First-principles data

Q: What does SCAN give for In3GaN4 in No. 6?
A: The computed bandgap is 0.3 eV.